YAuSnTe3 in Pnma by r²SCAN+rVV10 → mh* along b 0.15 m_0, m*h,∥c 0.63 m_0, hole effective mass along a 0.65 m_0
Cs₂Rb₂P₂O₇ in #12 by r2SCAN → hole effective mass at 7 degrees from the crystallographic a direction 6.4 m_0, mh* along b 12 m_0
RaCoIO₆ in #149 by r2SCAN → hole effective mass in the ab plane 13 m_0, m*h,∥c 16 m_0
Cs₃Sr₂UTe₆ in #12 by r²SCAN+rVV10 → mh* along b 3.1 m_0, effective hole mass along a direction tilted 7° from the normal to the b–c plane 3.3 m_0, m* of holes at 7° from the c-axis 5.7 m_0
C10H10CuN6O6 in P-1 by r²SCAN+rVV10 → effective hole mass 14° away from the [011̄] direction 33 m_0, hole effective mass at 12 degrees from the crystallographic a direction 46 m_0
K2Sc2TiS6 in C2/m by r2SCAN → mh* along b 0.40 m_0, hole effective mass along a 0.45 m_0, mh* (⊥ ab plane) 20 m_0
HgZnCl2 in I4/mcm by r²SCAN+rVV10 → hole effective mass in the ab plane 2.0 m_0, m*h,∥c 0.050 m_0
PtGeF₆ in #12 by r²SCAN+rVV10 → effective hole mass along a direction tilted 20° from the normal to the b–c plane 9.9 m_0, mh* along b 13 m_0, m* of holes at 20° from the c-axis 18 m_0
Na₄CaH₆ in #63 by r2SCAN → hole effective mass along a 2.3 m_0, mh* along b 2.8 m_0, m*h,∥c 3.7 m_0
CH5B9Br5Cs in P4/nmm by r²SCAN+rVV10 → hole effective mass in the ab plane 2.1 m_0, m*h,∥c 1.2 m_0
Mg2NiTa2O8 in C2/c by r²SCAN+U → m*h,∥c 1.7 m_0, mh* along b 5.4 m_0, hole effective mass along a 14 m_0
RbLu(SeO₄)₂ in #12 by r2SCAN → effective hole mass 7° away from the [101̄] direction 4.3 m_0, mh* along b 6.6 m_0, effective hole mass 4° away from the [101] direction 17 m_0